DFT results

At the PBEsol ΔSCF on r²SCAN+rVV10 geometries level, a surface N atom (bonded to 2 H and Si, and to Ti of the adsorbate; level with the adsorbate-free surface's top heavy atom) beside intact adsorbed TiF4 on β-Si3N4(0001) with 6.0 NH2 and 6.0 NH per nm² (coverage 0.67 per nm²) (remark: its lab check passed, but had no case like this) shows a N 1s binding energy (referenced to the vacuum level of the adsorbate-free surface, calibrated to one measured line) of 403.16 eV and a N 1s CLS relative to the substrate component of 2.60 eV.
According to HSE06 ΔSCF on r²SCAN+rVV10 geometries, an N atom (in C6H20AlN3; bonded to H, 2 C and Al) of reacted Al(NMe2)3 (turned into C6H20AlN3 (with H2 from the slab, on O)) on amorphous SiO2 with 4.1 OH per nm² (coverage 0.69 per nm²) (remark: its lab check passed, but had no case like this; one small patch, and a learned potential made the glass; the surface is metastable, as it has a lower form; other products may be lower) has a N 1s binding energy (referenced to the vacuum level of the adsorbate-free surface, calibrated to one measured line) of 406.81 eV.